Calculated properties

CCSD(T)//ωB97X-D3(BJ) predicts that the gas-phase dissociative electron attachment e⁻ + PH(NEtMe)2 → P(NEtMe)2⁻ + H (remark: not checked against measurements) has a thermochemical reaction threshold ΔE(0 K) of 2.63 eV. B2GP-PLYP-D3(BJ)//ωB97X-D3(BJ) gives the gas-phase dissociative electron attachment e⁻ + Hf(vinyl)(NMe2)3 → Hf(NMe2)3⁻ + C2H3 (remark: not checked against measurements) a thermochemical reaction threshold ΔE(0 K) of 3.74 eV. CCSD(T)//ωB97X-D3(BJ) gives the gas-phase dissociative electron attachment e⁻ + MoCpH(CO) → MoCp(CO)⁻ + H (remark: not checked against measurements; some of this molecule's thresholds have a large triples correction; a ground state's spin is unsure) a thermochemical reaction threshold ΔE(0 K) of 1.98 eV. PBE0-D3(BJ)//ωB97X-D3(BJ) gives the gas-phase dissociative electron attachment e⁻ + Mg(OH)(hfac) → Mg(hfac) + OH⁻ (hfac: hexafluoroacetylacetonato) (remark: not checked against measurements) a thermochemical reaction threshold ΔE(0 K) of 3.00 eV. B2GP-PLYP-D3(BJ)//ωB97X-D3(BJ) gives the gas-phase dissociative ionization e⁻ + Sb(NEtMe)2(OH) → Sb(NEtMe)2 + OH⁺ + 2 e⁻ (remark: not checked against measurements) a thermochemical reaction threshold ΔE(0 K) of 16.58 eV. CCSD(T)//ωB97X-D3(BJ) gives the gas-phase ion-pair formation e⁻ + GeCl3(OMe) → GeCl2(OMe)⁺ + Cl⁻ + e⁻ (remark: not checked against measurements) a thermochemical reaction threshold ΔE(0 K) of 8.37 eV. CCSD(T)//ωB97X-D3(BJ) predicts that the gas-phase ion-pair formation e⁻ + AlMe2(NHtBu) → AlMe(NHtBu)⁺ + CH3⁻ + e⁻ (remark: not checked against measurements) has a thermochemical reaction threshold ΔE(0 K) of 9.40 eV. ωB97M-V//ωB97X-D3(BJ) predicts that the gas-phase dissociative electron attachment e⁻ + Hf(OMe)4(thf) → Hf(OMe)3(thf)⁻ (as loosely held pieces) + OCH3 (thf: tetrahydrofuran) (remark: not checked against measurements) has a thermochemical reaction threshold ΔE(0 K) of 5.02 eV.